r²SCAN+rVV10 gives MeSH adsorbed on bare Rh(111) (adsorbed without dissociation, 1.01/nm²) (remark: at best metastable, as a reacted form is lower in r2SCAN+rVV10) a length of the shortest adsorbate-to-surface S-Rh bond of 2.24 Å, a maximum adsorption-induced S–H bond length change of 0.018 Å, a maximum adsorption-induced S–C bond length change of 0.007 Å and a maximum adsorption-induced C–H bond length change of 0.003 Å.